{"formula": "Ba2CoAgC", "sg": "P4/mmm", "case": "at p = 1.5 GPa", "xc": "hybrid DFT (HSE06)", "remark": "without LO-TO splitting", "highest zone-center phonon [cm-1]": 623}
{"formula": "ZrTi3Si4", "sg": "Cm", "case": "+1% axial strain in the [100] direction", "xc": "DFT (r2SCAN)", "longest distance from Zr to its first shell of neighbours [Å]": 2.883, "mean transverse strain [%]": -0.255}